formula; space group; case; method; remark; result
amorphous solid WC; -; melt-and-quench method; GGA-PBEsol; "some light atoms bonded to each other; a learned potential made the glass"; "minimum C–C interatomic distance 1.35 Å; minimum C–W nearest-neighbour separation 1.94 Å; minimum W–W interatomic distance 2.52 Å"
hafnium(III) nitride; Fm-3m, #225; carbon atoms randomly occupying nitrogen lattice sites, N-site fraction 12%, overall site fraction 5.8/100; GGA-PBEsol; -; "shortest C–C distance 3.18 Å; d_min(C–N) 3.15 Å; d_min(C–Hf) 2.22 Å; shortest N–N distance 3.14 Å; d_min(N–Hf) 2.23 Å; shortest Hf–Hf distance 3.13 Å"
cobalt disilicide; Fm-3m, #225; carbon atoms randomly occupying silicon lattice sites, Si-site fraction 9%, overall site fraction 5.8/100; GGA-PBEsol; "many defects may have changed form on relaxing; not fully relaxed"; "shortest C–C distance 2.85 Å; d_min(C–Co) 1.82 Å; d_min(C–Si) 1.91 Å; shortest Co–Co distance 2.46 Å; d_min(Co–Si) 2.17 Å; shortest Si–Si distance 2.37 Å"
tungsten silicide; I4/mmm, #139; carbon atoms randomly occupying silicon lattice sites, Si-site fraction 9%, overall site fraction 5.8/100; GGA-PBEsol; "many defects may have changed form on relaxing; some light atoms bonded to each other"; "shortest C–C distance 1.41 Å; d_min(C–W) 2.16 Å; d_min(C–Si) 1.93 Å; shortest W–W distance 2.96 Å; d_min(W–Si) 2.44 Å; shortest Si–Si distance 2.50 Å"